Calculated properties

Crystal; System; Functional; Remark; ⁷¹Ga NMR quadrupolar coupling parameter C_Q [MHz]; Electric-field-gradient (EFG) asymmetry η
a-InGaZnO4 cooled at a rate of 3 × 10¹² K/s; Ga atom (bonded to 5 O at 1.85 to 2.04 Å), defect-free, melt-quenched sample 5; DFT-r2SCAN; "such values missed their lab check; a learned potential made the glass"; 11.0; 0.85